First-principles data

Compound  System  Method  Remark  Result
substrate-free HfO2 film 6 cation layers thick, cut parallel to the (010) plane of the monoclinic P21/c crystal  H2O adsorbed on both faces, 4 per 26 Å² on each  r2SCAN+rVV10  not checked against measurements; some molecules are loosely bound and turn easily; sensitive to the arrangement of H; the k-mesh can miss a band edge  electron affinity (from the bulk band edge, mean of both faces) 1.06 eV
a free-standing (101) film of 12 cation layers cut from monoclinic (P21/c) ZrO2  bare  one-shot HSE06 on r2SCAN+rVV10 orbitals and geometries  not checked against measurements; the k-mesh can miss a band edge  electron affinity (from the bulk band edge, mean of both faces) 1.58 eV
a free-standing (010) film of 6 cation layers cut from monoclinic (P21/c) Hf0.5Zr0.5O2  Hf and Zr in alternate planes, with 1 H2O taken up on each face per 27 Å² cell  one-shot HSE06 on r2SCAN+rVV10 orbitals and geometries  not checked against measurements; sensitive to the arrangement of H; the k-mesh can miss a band edge  electron affinity (from the bulk band edge, face with the higher vacuum level) 2.38 eV; electron affinity (from the bulk band edge, face with the lower vacuum level) 2.15 eV